According to r2SCAN meta-GGA, SrMgAu2In (I-4m2) has a ρλ figure of merit along the worst transport axis of 17.4 ×10⁻¹⁶ Ω m².
At the r2SCAN meta-GGA level, Ba₂PdSn₃ (Fmmm, orthorhombic) shows a ρλ figure of merit along the worst transport axis of 72.9 ×10⁻¹⁶ Ω m².